Simulation summary

compound & symmetry & case & measured & theory & result \\
\hline
spinel Lu$_2$MgSe$_4$ & - & - & - & r2SCAN+rVV10 & V/N 26 Å³/atom \\
hexagonal intermetallic LiBaBi & P6$_3$/mmc & - & - & PBE & V/N 34 Å³/atom \\
Tl2ZnBr4 & P21 & - & - & r2SCAN+rVV10 & D$_{calc}$ 5.95 g/cm³; E$_{hull}$ (compound itself excluded from the hull) -20 meV per atom; E$_{coh}$ 2.76 eV atom⁻¹ \\
HgUO4 & Cmmm & - & - & r2SCAN & D$_{calc}$ 8.96 g/cm³; E$_{hull}$ (compound itself excluded from the hull) -13 meV per atom; E$_{coh}$ 5.18 eV atom⁻¹ \\
NaMn2N2 & I4/mmm & - & - & r2SCAN & largest local moment 2.96 μB; saturation magnetisation μ_0M_s 0.00 T; spin polarization ratio at the Fermi energy (absolute value) 0.0 %; energy of the lowest non-ferromagnetic order relative to the ferromagnetic state -362.7 meV per magnetic atom \\
trigonal Dy$_2$O$_2$S & P$\bar{3}$m1 & - & density = 7.88 g/cm³ (X-ray) & r2SCAN+rVV10 & D$_{calc}$ 7.99 g/cm³; E$_{hull}$ (compound itself excluded from the hull) -122 meV per atom \\
NiMn2O4Br & P4/nmm & - & - & PBE & V/N 16 Å³/atom \\
monoclinic intermetallic Na$_2$Pd$_2$In & C2/c & spin-paired calculation & - & r2SCAN & D$_{calc}$ 5.60 g/cm³; E$_{coh}$ 2.82 eV atom⁻¹; N(E$_F$) 0.34 per eV per atom \\
C40 WSi$_2$ & - & - & WSi2 (hexagonal, P6222): band gap = 0.4 eV (film, thermal gap from intrinsic region above 800 K, metastable phase, sheet resistivity vs temperature) & r2SCAN & theoretical bandgap energy 0.1 eV \\
orthorhombic barium telluride (BaTe) & Cmcm & - & - & PBE & theoretical bandgap energy 1.4 eV \\
Yb2FeAl3 & R-3m & - & - & r2SCAN & magnetization M 0.4 μ_B/atom \\
cubic cesium rubidium thallium iodide (CsRbTl$_2$I$_6$) & Fm$\bar{3}$m & - & - & r2SCAN+rVV10 & magnetization M 0.0 μ_B/atom \\
tetragonal Sr(N$_3$)$_2$ & I4/mcm & - & Sr(N3)2 (Fddd): density = 2.73 g/cm³ & r2SCAN & D$_{calc}$ 2.69 g/cm³; E$_{hull}$ (compound itself excluded from the hull) 96 meV per atom; E$_{coh}$ 4.54 eV atom⁻¹ \\
Fe2MnGa & P4/mmm & no spin & - & r2SCAN & V/N 11 Å³/atom \\
tetragonal cesium manganese fluoride (Cs$_2$MnF$_5$) & P4/mmm & - & - & HSE06 & V/N 22 Å³/atom \\
orthorhombic manganese iron cobalt arsenide (Mn$_3$FeCo$_2$As$_3$) & Amm2 & - & - & r2SCAN & V/N 13 Å³/atom \\
AuSnF8 & Cm & - & - & r2SCAN & magnetization M 0.0 μ_B/atom \\
tetragonal rubidium aluminum fluoride (RbAlF$_4$) & P4/mmm & - & - & r2SCAN+rVV10 & magnetization M 0.0 μ_B/atom \\
YTa3Ir2B4 & Pmmm & - & - & PBE & ΔH$_f$ -0.7 eV atom⁻¹ \\
trigonal intermetallic CaAu$_8$ & P$\bar{3}$1m & - & - & r2SCAN & rigidity modulus 16 GPa; elastic modulus (E) 46 GPa \\
tetragonal potassium molybdenum telluride (K$_2$MoTe$_4$) & I$\bar{4}$2m & - & - & PBE & ΔH$_f$ -0.4 eV atom⁻¹ \\
KMn2O4 & P21/m & - & - & r2SCAN & theoretical E$_g$ (direct) 0.75 eV \\
rhombohedral intermetallic Gd$_2$FeOs$_3$ & R$\bar{3}$m & - & - & r2SCAN & ΔH$_f$ -0.2 eV atom⁻¹ \\
orthorhombic SrZn$_2$OS$_2$ & Pmn2$_1$ & - & - & PBE & ΔH$_f$ -1.5 eV atom⁻¹ \\
monoclinic MgFe$_2$TeCl$_4$ & C2 & double counting: following, kelvin: 600 & - & PBEsol+DMFT at 600 K & proportion of states on the magnetic ions at the poorer edge of the DMFT band gap, defined as 0 if the gap is absent or set by a broad band 61 % \\
rhombohedral intermetallic La$_2$MnCo$_3$ & R$\bar{3}$m & - & - & PBE & ΔH$_f$ 0.0 eV atom⁻¹ \\
rhombohedral barium lead telluride (BaPbTe$_2$) & R$\bar{3}$m & - & - & r2SCAN+rVV10 & V/N 39 Å³/atom \\
BaZrCl6 & R-3 & - & - & HSE06 & theoretical bandgap energy 4.9 eV \\
monoclinic ClOF$_3$ & Cm & - & - & r2SCAN+rVV10 & D$_{calc}$ 2.62 g/cm³; E$_{hull}$ (compound itself excluded from the hull) 29 meV per atom; E$_{coh}$ 1.94 eV atom⁻¹ \\
tetragonal Cr(SO$_4$)F & I$\bar{4}$ & - & - & r2SCAN & V/N 10 Å³/atom \\
cubic potassium fluoride (KF$_3$) & Im$\bar{3}$ & spin-paired calculation & - & PBE & ΔH$_f$ -1.2 eV atom⁻¹ \\
orthorhombic hafnium tin sulfide (HfSnS$_3$) & Pnma & - & density = 5.578 g/cm³ (orthorhombic, calculated from X-ray cell) & r2SCAN & D$_{calc}$ 5.29 g/cm³; E$_{hull}$ (compound itself excluded from the hull) -15 meV per atom; E$_{coh}$ 4.99 eV atom⁻¹ \\